First-principles data

Within rev-vdW-DF2//r2SCAN+rVV10, the reaction Mo(C6H6)(C6H6·H)* + H2 → MoH(C6H6)* + C6H6·H2 on methylated amorphous SiO2 (a model of SiOCH), with 2.8 Si-CH3 and 1.4 OH per nm², carrying the product of O-H* + Mo(C6H6)2 → O-Mo(C6H6)(C6H6·H)* (cell footprint 1.45 nm²) (remark: not checked against measurements; one patch of a glass that a learned potential made; the slab may have a lower form) is found to have a reaction energy (from the separated reactants to the adsorbed products) of 0.06 eV, a reaction energy (from the separated reactants to the separated products) of 1.05 eV, a reaction energy (from the separated reactants to the separated products, with the surface annealed) of 0.96 eV and a desorption energy of the gaseous product of 0.99 eV. The reaction MoH(C5H5)2* + H2 → MoH2(C5H5)2* + H* (with that H on an atom that held the fragment, and then MoC10H12 leaves to the gas) on β-Si3N4(0001) with 6.0 OH and 6.0 NH per nm², carrying the product of O-H* + MoCp2H2 → O-MoH(C5H5)2* + H2 (cell footprint 1.50 nm²) was studied in r2SCAN+rVV10 (remark: the slab has a lower form), where its H-O distance at the transition state (a bond that the reaction forms) equals 1.84 Å, its Mo-H distance at the transition state (a bond that the reaction forms) equals 2.29 Å, its H-H distance at the transition state (a bond that the reaction breaks) equals 0.78 Å, its lower bound on the transition state's imaginary frequency equals 475 cm-1 and its zero-point correction to the transition-state energy (relative to the separated reactants) equals 0.10 eV. The reaction Ru(acac)2(CO)2 → C12H13O6Ru* + H* (by C-H scission, with the H going to the surface's N; Ru(acac)2(CO)2 = bis(acetylacetonato)dicarbonylruthenium) at a full inhibitor layer of bis(dimethylamino)dimethylsilane (bound by SiMe2(NMe2)2 → SiC4H12N* + C2H6N*; 1.1 per nm²) on clean TiN (100) facet (1.78 nm² periodic slab, gas held at 10 Pa) was studied in transition-state theory on optB88-vdW//r2SCAN+rVV10 (remark: not checked against measurements; the product can fall back, so it assumes a further step that takes 1 s; with estimated vibrations), where its log10 of the net rate per site in s⁻¹, ignoring competing reactions (150 °C) equals -20.3, its log10 of the net rate per site in s⁻¹, ignoring competing reactions (250 °C) equals -20.0 and its log10 of the net rate per site in s⁻¹, ignoring competing reactions (350 °C) equals -19.8. Bis(ethylcyclopentadienyl)ruthenium adsorbed on a full inhibitor layer of CF3C2H4SH (bound by CF3C2H4SH → C3H4SF3* + ½ H2; 5.7 per nm²) on clean ruthenium (0001) surface (cell footprint 1.57 nm²) was studied in r2SCAN+rVV10, where its shortest distance from the molecule's H to an inhibitor's F equals 2.51 Å, its height of the precursor's Ru above the undisturbed layer's top heavy atom equals 3.2 Å and its net Bader charge of the adsorbed molecule equals 0.17 e. Tricarbonyl(trimethylenemethane)ruthenium adsorbed on a full inhibitor layer of 2,2,6,6-tetramethyl-3,5-heptanedione (enol) (bound by Hthd → C11H19O2* + ½ H2; 1.3 per nm²) on clean copper (111) surface (1.48 nm² periodic slab, gas held at 10 Pa) was studied in transition-state theory on optB88-vdW//r2SCAN+rVV10 (remark: not checked against measurements; the inhibitors move aside, over an unknown barrier; with estimated vibrations), where its log10 of the equilibrium fractional coverage by the intact molecule, ignoring reactions (250 °C) equals -11.1. MoO2Cl2 adsorbed on amino-functionalized HfO2(001) (monoclinic phase, μ-NH2 coverage 3.8/nm², μ-OH coverage 3.8/nm²) (cell footprint 1.06 nm²) was studied in rev-vdW-DF2//r2SCAN+rVV10 (remark: not checked against measurements; the slab has a lower form), where its molecular adsorption energy (negative if bound) equals -1.52 eV. The reaction C5H13O2Si* + H2O → C5H14O3Si + H* at a full inhibitor layer of trimethoxy(propyl)silane (bound by Si(nPr)(OMe)3 + H* → SiC5H13O2* + CH4O; 2.0 per nm²) on amorphous WO3 with 4.1 OH per nm² (a model of tungsten's native oxide) (1.46 nm² cell) was studied in optB88-vdW//r2SCAN+rVV10 (remark: r2SCAN+rVV10 missed its lab check on layers' densities and losses; one patch of a glass that a learned potential made), where its activation barrier (from the adsorbed state) equals 0.99 eV, its transition-state energy (relative to the separated reactants) equals 0.64 eV, its reaction energy (from the separated reactants to the adsorbed products) equals -0.18 eV, its reaction energy (from the separated reactants to the separated products) equals 1.22 eV and its desorption energy of the gaseous product equals 1.40 eV. Within r2SCAN+rVV10, the reaction [C8H17S]* + HfCl4 → Cl* + [C8H17S]HfCl3* at a full inhibitor layer of 1-octanethiol (bound by OctSH → C8H17S* + ½ H2; 6.1 per nm²), less one molecule per cell, on clean tungsten (110) surface (cell footprint 1.48 nm²) (remark: not checked against measurements) is found to have a reaction energy (from the separated reactants to the adsorbed products) of -0.09 eV and a reaction energy (from the separated reactants to the separated products) of 2.44 eV.